Within HISS, substitutional Ti on the Hf site complexed with the N interstitial in baddeleyite-type HfO2 (overall spin moment 1 μB when the defect charge is +2, 0 μB when it is +1) (remark: a lower electronic state was found; such values missed their lab check) is found to have a photoluminescence linewidth at 0 K for recombination of a conduction-band electron with the defect in charge state +2 of 0.41 eV.

Within hybrid DFT (HSE06), substitutional F on the O site in A-type La2O3 (O site in a shell of 6 La, mean radius 2.73 Å, charge states +1 and 0 with net moments of 0 μB and 1 μB respectively) (remark: the host also self-traps holes; such values missed their lab check) is found to have a PL FWHM (0 K, hole capture, initial charge 0) of 0.48 eV.

Within HISS, Au on a lattice site complexed with the Na interstitial in diamond cubic Si (overall spin moment 1 μB when the defect charge is +1, 0 μB when it is 0) (remark: the spin is unsure; such values missed their lab check) is found to have a photoluminescence linewidth at 0 K for recombination of a conduction-band electron with the defect in charge state +1 of 0.13 eV and a PL FWHM (0 K, hole capture, initial charge 0) of 0.13 eV.

A native C interstitial complexed with the H interstitial in diamond (C) (overall spin moment 1 μB when the defect charge is 0, 0 μB when it is -1) was studied in hybrid DFT (HSE06) (remark: such values missed their lab check), where its photoluminescence linewidth at 0 K for recombination of a conduction-band electron with the defect in charge state 0 equals 0.17 eV and its PL FWHM (0 K, hole capture, initial charge -1) equals 0.18 eV.

Within DD-r2SCAN, substitutional Re on the Ti site in rutile TiO2 in P42/mnm (total spin moment of 1 μB in the +2 charge state and 2 μB in the +1 charge state, with a metastable structure in the +1 charge state) (remark: depends on the cell's size; the host also self-traps holes; such values missed their lab check) is found to have a PL FWHM (0 K, hole capture, initial charge +1) of 0.52 eV.

Within hybrid DFT (HSE06), Fe on Ga's site next to In on Ga's site in wurtzite GaN in P63mc (net spin 5 μB at charge 0 and 4 μB at charge -1, in a metastable form at charge -1) (remark: such values missed their lab check) is found to have a PL FWHM (0 K, hole capture, initial charge -1) of 0.46 eV.

Within HISS, substitutional Re on the Al site in α-Al2O3 in R-3c (overall spin moment 0 μB when the defect charge is +4, 1 μB when it is +3) (remark: an unsure charge correction; such values missed their lab check) is found to have a photoluminescence linewidth at 0 K for recombination of a conduction-band electron with the defect in charge state +4 of 0.73 eV.

Within HISS, substitutional As on the In site in zinc-blende InP (overall spin moment 1 μB when the defect charge is +1, 0 μB when it is 0) (remark: such values missed their lab check) is found to have a photoluminescence linewidth at 0 K for recombination of a conduction-band electron with the defect in charge state +1 of 0.17 eV and a PL FWHM (0 K, hole capture, initial charge 0) of 0.16 eV.

N on O's site in bixbyite In2O3 in Ia-3 (net spin 0 μB at charge +5 and 1 μB at charge +4) was studied in DD-r2SCAN (remark: it has rearranged away from the named sites; an unsure charge correction; the same atoms are lower as another defect; such values missed their lab check), where its photoluminescence linewidth at 0 K for recombination of a conduction-band electron with the defect in charge state +5 equals 0.53 eV.

Substitutional S on the C site complexed with a native C interstitial in 4H-SiC in P63mc (h configuration on the C sublattice, M(q = +1) = 1 μ_B, M(q = 0) = 0 μ_B, with the q = 0 state metastable) was studied in hybrid DFT (HSE06) (remark: such values missed their lab check), where its photoluminescence linewidth at 0 K for recombination of a conduction-band electron with the defect in charge state +1 equals 0.31 eV and its PL FWHM (0 K, hole capture, initial charge 0) equals 0.38 eV.

Substitutional N on the O site in ordered Hf0.5Zr0.5O2 in Pc (on the O sublattice with 2 Hf and 2 Zr neighbours, average bond length 2.19 Å, total magnetization 0 μB for q = +5 and 1 μB for q = +4, in a metastable structure at q = +5) was studied in DD-r2SCAN (remark: it has rearranged away from the named sites; a lower electronic state was found; one charge is never the lowest (negative U); an unsure charge correction; a lower structure may be missing; such values missed their lab check), where its photoluminescence linewidth at 0 K for recombination of a conduction-band electron with the defect in charge state +5 equals 0.59 eV.

Substitutional Cu on the B site in cubic BN (overall spin moment 3 μB when the defect charge is +1, 2 μB when it is 0) was studied in HISS (remark: such values missed their lab check), where its photoluminescence linewidth at 0 K for recombination of a conduction-band electron with the defect in charge state +1 equals 0.49 eV.

Substitutional C on the Si site complexed with a vacant N site in beta-Si3N4 (at the N site with 3 Si neighbors (average distance 1.73 Å), spin moment 1 μB in the 0 charge state and 0 μB in the -1 charge state, with the -1 charge state in a metastable structure) was studied in HISS (remark: such values missed their lab check), where its PL FWHM (0 K, hole capture, initial charge -1) equals 0.78 eV.

Within DFT (r2SCAN), substitutional N on the O site in cubic Sc2O3 (total spin moment of 1 μB in the +4 charge state and 2 μB in the +3 charge state, with a metastable structure in the +3 charge state) (remark: it has rearranged away from the named sites; one charge is never the lowest (negative U); a lower electronic state was found; such values missed their lab check) is found to have a photoluminescence linewidth at 0 K for recombination of a conduction-band electron with the defect in charge state +4 of 0.51 eV and a PL FWHM (0 K, hole capture, initial charge +3) of 0.55 eV.

Substitutional Sb on the Y site in cubic Y2O3 in Ia-3 (Y site in a shell of 6 O, mean radius 2.28 Å, charge states -3 and -4 with net moments of 1 μB and 0 μB respectively) was studied in DFT (r2SCAN) (remark: it has rearranged away from the named sites; one charge is never the lowest (negative U); the same atoms are lower as another defect; the host also self-traps holes; such values missed their lab check), where its PL FWHM (0 K, hole capture, initial charge -4) equals 0.45 eV.

Within HISS, a vacant O site complexed with a vacant O site in α-quartz SiO2 in P3221 (total spin moment of 1 μB in the +1 charge state and 0 μB in the 0 charge state, with a metastable structure in the +1 charge state) (remark: one charge is never the lowest (negative U); such values missed their lab check) is found to have a photoluminescence linewidth at 0 K for recombination of a conduction-band electron with the defect in charge state +1 of 0.88 eV.